Q: What does HSE06 on r2SCAN geometries give for an In atom (bonded to 6 O at 2.12 to 2.30 Å) in amorphous InGaZnO4 (defect-free, quenched sample 2) (remark: such values missed their lab check, which had only other elements; a learned potential made the glass)?
A: The C_Q (e²qQ/h) of ¹¹⁵In is 120 MHz.